{"formula": "indium-doped 4H-SiC (P6_3mc) containing 1.3×10²¹ cm⁻³ of substitutional In_Si (2.78% of that sublattice)", "case": "ordered neutral h-site dopants, 4 C neighbors, undoped-host lattice (r2SCAN), site sym. 3m, w/o SOC", "xc": "DFT (r2SCAN)", "remark": "not checked against measurements; another form is close in energy, and other methods may prefer it; its carriers are neither clearly free nor bound; the valence band edge is ill-defined", "calculated average energy above Ev of the dopant-induced gap band in the minority-spin channel [eV]": 0.20, "calculated lower edge of the spin-down (minority) in-gap impurity band relative to EV [eV]": -0.07, "calculated top of the spin-down (minority) in-gap impurity band, referenced to the valence band top [eV]": 0.39, "occupied fraction of the minority-spin impurity band in the gap [%]": 25, "in-gap IB weight on In (minority spin, ↓) [%]": 14, "contribution of the atoms neighboring In to the minority-spin in-gap impurity band [%]": 34}
{"formula": "7.6×10²⁰ cm⁻³ N-doped SiC (polytype 3C, F-43m, Si-site dopant fraction 1.56%)", "case": "ordered doping, neutral 3m-symmetry centers, lattice parameters constrained to undoped r2SCAN values, excluding spin-orbit coupling", "xc": "TASK on r2SCAN geometries", "remark": "not checked against measurements", "calculated average energy above Ev of the dopant-induced gap band in the minority-spin channel [eV]": 0.39, "calculated lower edge of the spin-down (minority) in-gap impurity band relative to EV [eV]": 0.19, "calculated top of the spin-down (minority) in-gap impurity band, referenced to the valence band top [eV]": 0.57, "occupied fraction of the minority-spin impurity band in the gap [%]": 100, "in-gap IB weight on N (minority spin, ↓) [%]": 20, "contribution of the atoms neighboring N to the minority-spin in-gap impurity band [%]": 25}
{"formula": "cubic SiC (3C, F-43m) with 3.7% of the carbon atoms replaced by boron (1.8×10²¹ cm⁻³)", "case": "periodic dopants in the neutral charge state, lattice vectors of the r2SCAN-relaxed undoped host, spin-orbit effects omitted", "xc": "HSE06 on r2SCAN geometries", "remark": "not checked against measurements; its carriers are neither clearly free nor bound; the valence band edge is ill-defined", "calculated average energy above Ev of the dopant-induced gap band in the minority-spin channel [eV]": 0.47, "calculated lower edge of the spin-down (minority) in-gap impurity band relative to EV [eV]": -0.02, "calculated top of the spin-down (minority) in-gap impurity band, referenced to the valence band top [eV]": 0.72, "occupied fraction of the minority-spin impurity band in the gap [%]": 56, "in-gap IB weight on B (minority spin, ↓) [%]": 22, "contribution of the atoms neighboring B to the minority-spin in-gap impurity band [%]": 21}